Calculated properties

Zr3In2Al (P4/mmm, tetragonal), (110) slab, thickness t = 8.7 Å | SevenNet-0 (machine-learned potential) | surface energy γ 1.4 J/m^2
Ca2AuGa (Fm-3m, cubic), (110) slab, thickness t = 7.6 Å | PBEsol | surface energy γ 0.8 J/m^2
BaSrTe2 (P4/mmm), (110) surface, 17.0 Å film | MACE-MPA-0 (machine-learned potential) | surface energy γ 0.2 J/m^2
TiTaNbRu3 (P4mm, tetragonal), (110) slab, thickness t = 8.6 Å | r²SCAN | surface energy γ 2.5 J/m^2
yttrium(III) telluride (Fddd, orthorhombic), (001) slab, thickness t = 19.3 Å | HISS (remark: doubtful: it includes the strain energy of another functional's geometry) | surface energy γ 0.4 J/m^2
GaAlAsSb (Pmc2_1, orthorhombic), (010) slab, thickness t = 7.2 Å | WC (remark: doubtful: it includes the strain energy of another functional's geometry) | surface energy γ 0.5 J/m^2
CoAgCu (C2/m, monoclinic), (001) slab, thickness t = 13.5 Å | HSEsol (remark: doubtful: it includes the strain energy of another functional's geometry) | surface energy γ 1.0 J/m^2
Sr2PdAg (P4/mmm, tetragonal), (110) slab, thickness t = 5.3 Å | HISS (remark: doubtful: it includes the strain energy of another functional's geometry) | surface energy γ 0.4 J/m^2